At the DFT-r2SCAN level, an O atom (bonded to 2 In, 1 Ga and 1 Zn; 2.48 Å from the defect) at interstitial H (charge -1; as H on metal; nearest metals In at 1.8 Å, Zn at 2.0 Å, In at 2.6 Å, Ga at 3.0 Å and Ga at 3.2 Å) in amorphous indium gallium zinc oxide with an atomic ratio of In:Ga:Zn = 4:1:1 (remark: such values missed their lab check; a learned potential made the glass; usually not the lowest form at this charge) shows a nuclear quadrupole coupling constant C_Q of ¹⁷O of -3.15 MHz and a quadrupolar asymmetry of 0.81. At the DFT-HSE06 level, fluorine substituting for oxygen in amorphous indium gallium oxide with In:Ga = 3:1 (in place of an O atom that was bonded to two Ga (1.84, 1.98 Å) and two In (2.24, 2.43 Å)) (remark: a learned potential made the glass; not checked against measurements; one site in one model) shows a Fermi level, counted upwards from the conduction band minimum, at which the ion takes two electrons and parts into a neutral O vacancy and a distant ion (charge +1) of 0.95 eV.